DFT results

In experiments on ZnWO4 (P2/c), the bulk modulus is 145 GPa (wolframite). Within a learned potential, Reuss's bound at 300 K, on a structure that the potential relaxed and DFT didn't, wolframite-type ZnWO4 is found to have a Reuss bulk modulus at 300 K by a learned potential of 153.1 GPa. Li2RhGa [F-43m] was studied in a learned potential, Reuss's bound at 300 K, on a structure that the potential relaxed and DFT didn't, where its Reuss bulk modulus at 300 K by a learned potential equals 81.9 GPa. Within a learned potential, Reuss's bound at 300 K, on a structure that the potential relaxed and DFT didn't, Mg2GaSbN4 [Pc] is found to have a Reuss bulk modulus at 300 K by a learned potential of 140.2 GPa. RbCuO2 [Cmcm] was studied in a learned potential, Reuss's bound at 300 K, on a structure that the potential relaxed and DFT didn't, where its Reuss bulk modulus at 300 K by a learned potential equals 27.5 GPa. Hf4BN3 [Pm-3m] was studied in a learned potential, Reuss's bound at 300 K, on a structure that the potential relaxed and DFT didn't, where its Reuss bulk modulus at 300 K by a learned potential equals 247.9 GPa. Zn4SeS3 [I-42m] was studied in a learned potential, Reuss's bound at 300 K, on a structure that the potential relaxed and DFT didn't, where its Reuss bulk modulus at 300 K by a learned potential equals 75.5 GPa. MgZnTi2O6 [R3] was studied in a learned potential, Reuss's bound at 300 K, on a structure that the potential relaxed and DFT didn't, where its Reuss bulk modulus at 300 K by a learned potential equals 178.5 GPa. V4GaSnC2 [P-6m2] was studied in a learned potential, Reuss's bound at 300 K, on a structure that the potential relaxed and DFT didn't, where its Reuss bulk modulus at 300 K by a learned potential equals 165.6 GPa.